Computed values

Pd3Ni3GeSi2 in P-6 by DFT (PBEsol) -> resistivity at 300 K 18.4 μΩ cm
BaNi₂Si in Pmmn by mBEEF -> formation energy -0.44 eV/atom
Ba₂OS in R3̄m by r2SCAN meta-GGA -> formation energy -2.53 eV/atom
ScZrTaO₆ in P4₂nm by r2SCAN meta-GGA -> electron effective mass 1.48 m_e
Mg3Ca in Fm-3m by DFT (PBEsol) (remark: without LO-TO splitting) -> highest zone-center phonon 231 cm-1
ZrHfAg in P4/nmm by r2SCAN meta-GGA -> density of states within about 0.2 eV of the Fermi level 0.978 states/eV per atom, Drude plasma energy (mean over directions) 3.996 eV, Drude plasma energy (in the basal plane) 4.110 eV, Drude plasma energy (along c) 3.758 eV, resistivity times mean free path, ρλ (mean over directions) 12.38 10⁻¹⁶ Ω m², resistivity times mean free path, ρλ (in the basal plane) 10.68 10⁻¹⁶ Ω m²
Cu₂In in Cmcm, under an applied pressure of 4 GPa by HISS -> density of states within about 0.2 eV of the Fermi level 0.169 states/eV per atom
CdBi₂PbO₆ in R3 by SevenNet-l3i5 (machine-learned potential) -> volume 15.9 Å³/atom
Ru2NiPtO8 in Immm by HSE06 hybrid DFT -> largest spin moment on one atom 1.717 μB
KCaI₂Br in P1, ε_biax = +3% in the (001) plane by TASK -> theoretical band gap 6.14 eV
Ga₂AlB₃N₂As₄ in Cm by PET-MAD-S 1.6 (machine-learned potential) -> volume 14.5 Å³/atom
HfTaCSb in P-6m2 by DFT (PBEsol) -> formation energy -0.62 eV/atom